WHf3O8 (#65) by MACE-MPA-0 (machine-learned potential) → bulk modulus 198 GPa
ZrMoN2 (#164) by DFT (LDA) → bulk modulus 316 GPa
Zr3Si3N8 (P-6) by PET-OMat-S (machine-learned potential) → bulk modulus 130 GPa
zirconium orthogermanate (#65) by MACE-MPA-0 (machine-learned potential) → bulk modulus 196 GPa; vs measured: ZrGeO4 (I41/a): bulk modulus = 238 GPa